Calculated properties

Within r2SCAN, SrCa5S6 (space group C2/m, #12) is found to have a V/N of 24 Å3/atom.